Simulation summary

GeMgSe$_{3}$, free-standing 2D crystal by PBEsol+D3(BJ) => mean density of states in a window of roughly ±0.2 eV centred on E$_{F}$ 0.409 states/eV per atom
Tl2Hf2MnF14 (C2/m) by PBE+U => heat of formation -3.31 eV atom⁻¹
Co$_{2}$NiSi$_{2}$V (P2$_{1}$/m), uniaxial [001] strain of +1% by DFT-PBEsol => atomic volume 11.3 Å3/atom
CdO$_{6}$Sn$_{2}$Zn (R3), uniaxial [11-20] strain of -1% by DFT (r2SCAN) => atomic volume 12.2 Å3/atom
CaCdSb$_{2}$Zn (P3m1) by DFT (LDA) (remark: doubtful) => mean density of states in a window of roughly ±0.2 eV centred on E$_{F}$ 0.038 states/eV per atom
BaO$_{2}$SeZr (P4/mmm), 2.5 GPa by DFT-PBEsol => lowest q = 0 optical phonon frequency ν$_{opt}$ (minus sign if imaginary) -125.4 cm^-1
GeSi$_{3}$W$_{2}$ (Amm2) by PET-MAD-S 1.6 (machine-learned potential) => atomic volume 13.8 Å3/atom
Si$_{2}$TaTi (P2$_{1}$/m) by MACE-MPA-0 (machine-learned potential) => G$_{H}$ 93.98 GPa, VRH Young's modulus 238.2 GPa
BaHf$_{2}$O$_{6}$Sr (Fm-3m) by SevenNet-l3i5 (machine-learned potential) => G$_{H}$ 97.89 GPa, VRH Young's modulus 244.2 GPa, elastic stiffness constant C$_{11}$ 322.5 GPa, elastic stiffness constant C$_{12}$ 80.02 GPa, elastic stiffness constant C$_{44}$ 84.81 GPa, Voigt-Reuss-Hill Poisson ratio ν$_{VRH}$ 0.247
In$_{2}$SSe (P-3m1) by PBE+D2 => m$_{e}$* 0.10 m₀
BiC$_{3}$InN$_{6}$ (R3c) by DFT (LDA) => direction-averaged hole mass m$_{h}$ (harmonic mean) 2.427 m₀
GeSb2Se4 (R3m) by DFT (LDA) => atomic volume 24.4 Å3/atom